Computed values

formula	symmetry	system	functional	volume [Å³ per atom]
SnSi3O8	P3, #143	under 1.5 GPa	PET-OMat-S (machine-learned potential)	17
K4SbTaO6	P3	-	SevenNet-l3i5+D3(BJ) (machine-learned potential)	17